Within PBEsol+DMFT, Al substituting for V in 1T-VS2 in P-3m1 (1 in 9) is found to have a highest long-lived on-site d-electron moment in the paramagnetic (PM) phase of 0.453 μ_B and a largest instantaneous d-electron local moment of 1.846 μ_B.

MoTaS₄ in P1 was studied in PBEsol+DMFT, where its highest long-lived on-site d-electron moment in the paramagnetic (PM) phase equals 0.176 μ_B and its largest instantaneous d-electron local moment equals 1.749 μ_B.